Calculations on mobile electrons in Bi<sub>4</sub>GeSe<sub>7</sub> [P-3m1] with r2SCAN with spin–orbit coupling (remark: The undoped crystal's own electrons and holes change the coefficient by 10 μV/K or more up to 10¹⁸ per cm³ at 300 K, up to 10¹⁹ at 600 K and up to 10¹⁹ at 900 K, and the second set's often at heavier doping and lower temperature too. Those values hang on the gap, and on giving electrons and holes the same relaxation time. r2SCAN usually makes a gap too narrow. HSE06 gives these bands a gap of 0.23 eV) yield a Seebeck coefficient S at T = 600 K and doping concentration 1e+18 cm⁻³ of -81 μV/K, a Seebeck coefficient S at T = 600 K and doping concentration 1e+19 cm⁻³ of -163 μV/K and a Seebeck coefficient S at T = 600 K and doping concentration 1e+20 cm⁻³ of -83 μV/K. With r2SCAN with spin–orbit coupling, we obtain for hole carriers in DyO<sub>2</sub>H<sub>2</sub>Cl [P2<sub>1</sub>/m] a Seebeck coefficient S at T = 900 K and doping concentration 1e+18 cm⁻³ of 768 μV/K, a Seebeck coefficient S at T = 900 K and doping concentration 1e+19 cm⁻³ of 570 μV/K, a Seebeck coefficient S at T = 900 K and doping concentration 1e+20 cm⁻³ of 374 μV/K and a Seebeck coefficient S at T = 900 K and doping concentration 1e+21 cm⁻³ of 193 μV/K. With r2SCAN meta-GGA, we obtain for the XPS Ni 2p signal of tetragonal Ruddlesden–Popper La4310 (reference: NiAl, in space group 221) a XPS binding energy referenced to E<sub>F</sub> of 852.80 eV, a core-electron binding energy shift (ΔCEBE) of 0.00 eV, an initial-state contribution to the core-level shift of 0.89 eV and a core-level shift due to final-state effects of -0.89 eV. Calculations on CoCaP<sub>2</sub>O<sub>7</sub> [P-1] with r2SCAN+U and HSE06 yield an electronic part of the relative permittivity (ε<sub>el</sub>) of 2.85, an ionic permittivity of 5.88, a RI of 1.69, a refractive index anisotropy (Δn) of 0.017, a sub-gap reflectivity R of 0.066 and an α<sub>e</sub> of 11.5 Å³ per formula unit. With r2SCAN meta-GGA, we obtain for wurtz-stannite CdAg<sub>2</sub>GeS<sub>4</sub> (at 300 K) a lattice contribution to the thermal conductivity of 0.74 W/mK, an isotopically pure lattice thermal conductivity of 0.75 W/mK, a lattice contribution to the thermal conductivity with 100 nm grains of 0.55 W/mK, a lattice thermal diffusivity α<sub>L</sub> of 0.45 mm²/s, a volumetric heat capacity at constant volume of 1.66 MJ/(m³ K) and an anharmonic linewidth/frequency (heat-capacity-weighted, %) of 4.6. Calculations on MgCa<sub>2</sub>SbO<sub>6</sub> [P2<sub>1</sub>/c] with r2SCAN meta-GGA yield an rms displacement of Sb along the a axis at 298 K of 0.064 Å, a square root of the b-axis mean-square displacement of Sb at 298 K of 0.066 Å, a 298 K rms displacement ⟨u_c²⟩^(1/2) of antimony atoms of 0.068 Å, an rms displacement of O along the a axis at 298 K of 0.089 Å, a square root of the b-axis mean-square displacement of O at 298 K of 0.090 Å and a 298 K rms displacement ⟨u_c²⟩^(1/2) of oxygen atoms of 0.095 Å. With r2SCAN meta-GGA, we obtain for 1T-hafnium diselenide [P-3m1] a conduction band edge slope dE_c/dT at 300 K with fixed lattice parameters of -0.07 meV/K, a zero-point renormalization of the conduction band minimum at fixed lattice parameters of -28 meV and a CB edge energy shift ΔE<sub>c</sub> at 300 K excluding lattice expansion of -37 meV. Calculations on LiScSe2 [R-3m] with r2SCAN meta-GGA yield a maximum phonon frequency of 337 1/cm, a frequency of the uppermost LO branch as q → 0 of 337 1/cm, a mean vibrational frequency of 168 1/cm, a θ<sub>D</sub> (from mean phonon frequency) of 323 K, a max. phononic bandgap width of 0 1/cm and a ZPE of 31.3 meV per atom. With r2SCAN meta-GGA, we obtain for NaZn(CO3)(OH) [Pc] a highest LO frequency of the IR-active modes of 3417 1/cm. Calculations on holes in AgIn2SbTe2 [Cmc21] with HSE06 with spin–orbit coupling yield a maximum PF/τ at 300 K of 5.4 ×10¹⁰ W/(m K² s), a maximum PF/τ at 600 K of 13 ×10¹⁰ W/(m K² s) and a maximum PF/τ at 900 K of 20 ×10¹⁰ W/(m K² s). Calculations on CrGaPtO<sub>6</sub> [P4<sub>2</sub>nm] (at 600 K) with r2SCAN meta-GGA (remark: metallic, and in good metals electrons carry most of the heat; the lattice part leaves out scattering by electrons, so may be too high) yield a lattice contribution to the thermal conductivity of 9.3 W/mK, an isotopically pure lattice thermal conductivity of 9.4 W/mK, a lattice contribution to the thermal conductivity with 100 nm grains of 6.4 W/mK, a lattice thermal diffusivity α<sub>L</sub> of 2.5 mm²/s, a volumetric heat capacity at constant volume of 3.76 MJ/(m³ K) and an anharmonic linewidth/frequency (heat-capacity-weighted, %) of 2.3. Calculations on Hf4AlAs [I422] with PBEsol with spin–orbit coupling yield a plasma energy ħω_p of 2.8 eV, a r.m.s. band velocity at the Fermi level of 0.41 ×10⁶ m/s, a density of states at the Fermi level for both spins of 0.34 per eV per atom, a λ<sub>e</sub>-ph of 0.22, a transport electron-phonon coupling constant of 0.22 and a phonon energy at 50% of the integrated transport EPC strength λ<sub>tr</sub> of 13 meV. With r2SCAN meta-GGA, we obtain for AlFe<sub>4</sub>VSi<sub>2</sub> [R-3m] (at 300 K) a median free path of the heat carriers of 42 nm, a median speed of heat-carrying phonons of 3.7 km/s and a median τ of heat-carrying phonons of 14 ps. Calculations on MgBa<sub>2</sub>O<sub>3</sub> [C2/c] (at 300 K) with r2SCAN meta-GGA yield a cubic anharmonicity of the forces at classical thermal amplitudes as a percentage of the harmonic term of 18, a 4ph percentage of the scattering rate of heat-carrying modes of 9 and a percentage of lattice thermal conductivity from wave-like tunnelling of 22. Calculations on SrYO<sub>4</sub>B [Pnma] with r2SCAN meta-GGA yield a formation energy from the elements of -3.4 eV per atom. With r2SCAN meta-GGA, we obtain for PdCaTe [P6<sub>3</sub>/mmc] (at 300 K) a phonon frequency below which 50% of the heat is carried for a grain size of 100 nm of 43 1/cm and a phonon frequency below which 90% of the heat is carried for a grain size of 100 nm of 132 1/cm. With r2SCAN meta-GGA, we obtain for dimolybdenum carbide [P-3m1] a mean on-site force constant Φ<sub>ii</sub> of Mo of 248 N/m and a mean on-site force constant Φ<sub>ii</sub> of C of 251 N/m. Calculations on MnCuSr<sub>3</sub>O<sub>6</sub> [C2/c] with r2SCAN+U and HSE06 yield an electronic part of the relative permittivity (ε<sub>el</sub>) of 4.25, an ionic permittivity of 8.31, a RI of 2.06, a refractive index anisotropy (Δn) of 0.201, a sub-gap reflectivity R of 0.120 and an α<sub>e</sub> of 18.0 Å³ per formula unit. With HSE06 with spin–orbit coupling, we obtain for mobile electrons in Bi<sub>2</sub>Ba<sub>4</sub>O<sub>9</sub> [P-1] a Seebeck coefficient S at T = 300 K and doping concentration 1e+18 cm⁻³ of -464 μV/K, a Seebeck coefficient S at T = 300 K and doping concentration 1e+19 cm⁻³ of -270 μV/K, a Seebeck coefficient S at T = 300 K and doping concentration 1e+20 cm⁻³ of -108 μV/K and a Seebeck coefficient S at T = 300 K and doping concentration 1e+21 cm⁻³ of -24 μV/K. With r2SCAN meta-GGA, we obtain for AuSiP [R3m] (remark: signs depend on the cell's orientation) a d<sub>15</sub> of -1.1 pC/N, a d<sub>22</sub> of 0.9 pC/N, a d<sub>31</sub> of -0.4 pC/N and a d<sub>33</sub> of 0.6 pC/N. With r2SCAN meta-GGA, we obtain for Ga<sub>3</sub>In<sub>2</sub>P<sub>3</sub>S<sub>3</sub> [Pmm2] a highest LO frequency of the IR-active modes of 395 1/cm. With r2SCAN and r2SCAN+rVV10, we obtain for GaAuTe [P2<sub>1</sub>/c] an ε(0) of 25. Calculations on D019 Fe<sub>3</sub>Ge (at 300 K) with r2SCAN meta-GGA yield a median free path of the heat carriers of 5.8 nm, a median speed of heat-carrying phonons of 2.3 km/s and a median τ of heat-carrying phonons of 2.5 ps. Calculations on calcium copper selenite [C2/c] (at 600 K) with r2SCAN meta-GGA yield a phonon frequency below which 50% of the heat is carried for a grain size of 100 nm of 67 1/cm and a phonon frequency below which 90% of the heat is carried for a grain size of 100 nm of 240 1/cm. With r2SCAN with spin–orbit coupling, we obtain for mobile electrons in P<sub>2</sub>TeO<sub>6</sub>F<sub>2</sub> [P-3] (remark: The electrons are so heavy that they may hop rather than move in bands, which the calculation assumes) a maximum PF/τ at 300 K of 4.9 ×10¹⁰ W/(m K² s), a maximum PF/τ at 600 K of 4.4 ×10¹⁰ W/(m K² s) and a maximum PF/τ at 900 K of 3.4 ×10¹⁰ W/(m K² s). Calculations on electrons in wurtsalt ZnZrN2 [P3m1] with HSE06 with spin–orbit coupling yield a maximum PF/τ at 300 K of 59 ×10¹⁰ W/(m K² s), a maximum PF/τ at 600 K of 100 ×10¹⁰ W/(m K² s) and a maximum PF/τ at 900 K of 130 ×10¹⁰ W/(m K² s). With r2SCAN meta-GGA, we obtain for Nd<sub>3</sub>WO<sub>9</sub>B [P6<sub>3</sub>] a dimensionless Fröhlich coupling strength for electrons of 4.64, an electron-polaron binding energy E<sub>b</sub> of 323 meV, an electron-polaron mass m<sub>pol</sub> of 12 m₀ and a mean longitudinal optical phonon energy of 65 meV. Calculations on ScMnY<sub>2</sub>S<sub>6</sub> [P2<sub>1</sub>/c] (at 600 K) with r2SCAN meta-GGA yield a lattice contribution to the thermal conductivity of 1.2 W/mK, an isotopically pure lattice thermal conductivity of 1.2 W/mK, a lattice contribution to the thermal conductivity with 100 nm grains of 1.1 W/mK, a lattice thermal diffusivity α<sub>L</sub> of 0.58 mm²/s, a volumetric heat capacity at constant volume of 1.99 MJ/(m³ K) and an anharmonic linewidth/frequency (heat-capacity-weighted, %) of 5.0. With r2SCAN meta-GGA, we obtain for CoFeMn<sub>6</sub> [P4/mmm] an rms vibrational amplitude of manganese along a single axis at T = 298 K of 0.073 Å, an rms vibrational amplitude of iron along a single axis at T = 298 K of 0.067 Å and an rms vibrational amplitude of cobalt along a single axis at T = 298 K of 0.067 Å. Calculations on holes in Cr2ZrO8 [P-3m1] with r2SCAN with spin–orbit coupling yield a maximum PF/τ at 300 K of 27 ×10¹⁰ W/(m K² s), a maximum PF/τ at 600 K of 34 ×10¹⁰ W/(m K² s) and a maximum PF/τ at 900 K of 34 ×10¹⁰ W/(m K² s). Calculations on Pd<sub>4</sub>BaB [Pnma] with r2SCAN meta-GGA yield a Drude plasma frequency in the a direction of 3.7 eV, a ħω_p,b of 2.6 eV and an ω<sub>p</sub> (E ∥ c) of 1.9 eV. With PBEsol with spin–orbit coupling, we obtain for Au<sub>2</sub>Sc [I4/mmm] a plasma energy ħω_p of 4.4 eV, a r.m.s. band velocity at the Fermi level of 0.62 ×10⁶ m/s, a ħω_ln of 11 meV, an Allen–Dynes root-mean-square phonon frequency ω<sub>2</sub> of 17 meV, an EPC constant λ × second moment of the phonon energy ⟨ω²⟩ of 49 meV² and a phonon energy at 50% of the integrated e-ph coupling strength λ of 11 meV.